Simulation summary

When InGaAl₂SbAs₃ (#8) is calculated with AM05 (remark: doubtful: it includes the strain energy of another functional's geometry), the formation energy is -0.2 eV/atom.